compound & space group & case & method & remark & result & measured \\
\hline
U$_2$Zr & No. 191 & - & HSE06 & - & ΔE$_f$ 0.13 eV per atom & - \\
Nb$_3$Ru$_4$Ag & No. 139 & - & r²SCAN & doubtful: it includes the strain energy of another functional's geometry & ΔE$_f$ -0.19 eV per atom & - \\
Hf$_3$MoC$_4$ & No. 139 & - & GGA-PBEsol & - & ΔE$_f$ -0.74 eV per atom & - \\
Zr$_2$AgAuZn$_4$ & No. 38 & - & MACE-MPA-0 (machine-learned potential) & without LO-TO splitting & highest optical phonon frequency at Γ 188 cm^-1 & - \\
V$_4$CrTe$_4$ & No. 87 & - & r²SCAN & - & average volume per atom 20.6 Å^3/atom & - \\
AuAsO$_2$ & No. 12 & - & LDA & - & electron effective mass 0.46 m_e & - \\
MgCuGaTe$_3$ & No. 8 & - & N12 & - & calculated minimum direct band gap 0.440 eV & - \\
cubic Laves phase ErAl$_2$ & - & under biaxial strain of +1.6% in the (001) plane & GGA-PBEsol & - & theoretical density 6.082 g/cm³; average nearest-neighbour interatomic distance 2.918 Å; distance from erbium to the closest atom in its first coordination shell 3.223 Å; longest Er bond length in the first coordination shell 3.398 Å; relative change in the (001) interplanar spacing -0.563 % & unstrained ErAl2 (Fd-3m): density = 6.203 g/cm³ (X-ray density) \\